amorphous SiO2 with 4.1 Si-CH3 per nm², band of the rock of CH3 bonded to Si (the lower in wavenumber of 2 such; 2 modes per cell), cell area 1.5 nm² | DFT (PBEsol) (remark: not checked against measurements; one small patch, and a learned potential made the glass; rough, from few k-points) | sum of the two in-plane components of the infrared intensity per cell: 37 km/mol
(2×1) Si(001) with H termination everywhere else, band of the bend of SiH bonded to Cl and two Si (mixed with the wag of SiH2 bonded to two Si; the lower in wavenumber of 2 such; one mode per cell) at the reacting site before the step Cl* + H* → HCl(g) (with both atoms from the first of two neighbouring top atoms that aren't dimerised (SiH-Cl and SiH-H); each site atom also has an outer H), cell area 2.4 nm² | DFT (PBEsol) (remark: not checked against measurements; rough, from few k-points) | sum of the two in-plane components of the infrared intensity per cell: 47 km/mol
hydroxylated m-HfO<sub>2</sub>(-111) with 2.3 terminal and 2.3 bridging OH groups per nm², band of the torsion of OH bonded to Hf (mixed with the bend of OH bonded to Hf; 2 modes per cell) at the reacting site after the step Mo(CO)6 → Mo(CO)5* + CO, cell area 1.3 nm² | DFT (PBEsol) (remark: not checked against measurements; the product may have lower forms; less sure, as it couples to atoms that were held) | infrared intensity per cell for polarization perpendicular to the surface: 57 km/mol
germanium (100)-(2×1) surface with one OH group and one hydrogen atom per dimer and the groups lined up on one side of the row, band of the skeletal bend at Mo bonded to Cl and three O (the higher in wavenumber of 2 such; one mode per cell) at the reacting site after the step O-H* + MoO2Cl2 → O-MoO2Cl* + HCl, cell area 1.3 nm² | rev-vdW-DF2 (remark: not checked against measurements; the product may have lower forms) | infrared intensity per cell for polarization perpendicular to the surface: 1.3 km/mol
hydroxylated α-Al2O3(0001), with 15.3 bridging OH per nm², band of the O-H stretch of weakly hydrogen-bonded OH bonded to two Al (mixed with the O-H stretch of hydrogen-bonded OH bonded to two Al; one mode per cell) at the reacting site after the step O-H* + MoF6 → O-MoF5* + HF, 1.4 nm² cell | DFT (PBEsol) (remark: not checked against measurements; the product may have lower forms) | infrared intensity per cell for polarization perpendicular to the surface: 15 km/mol
β-Si3N4(0001) with 6.0 NH2 and 6.0 NH per nm², band of the Si-N stretch of NH2 bonded to Si (mixed with the motion of the slab's own bonds; one mode per cell) at the reacting site before the step N-H* + SiH2I2 → N-SiH2I* + HI, 1.5 nm² cell | rev-vdW-DF2 (remark: not checked against measurements) | infrared intensity per cell for polarization perpendicular to the surface: 17 km/mol